Simulation summary

Crystal & System & Functional & Shortest W-C distance [Å] \\
\hline
gaseous W(CO)5(CNMe)⁻ & doublet, in loosely held pieces, anion of: pentacarbonyl(methyl isocyanide)tungsten & ωB97X-D3(BJ) & 1.951 \\
gaseous W(C2H4)(CO)5⁻ & doublet, in loosely held pieces, anion of: pentacarbonyl(ethylene)tungsten & ωB97X-D3(BJ) & 1.949 \\
gaseous W(vtms)(CO)4⁻ & doublet, rearranged, anion of: tetracarbonyl(vinyltrimethylsilane)tungsten & ωB97X-D3(BJ) & 1.957 \\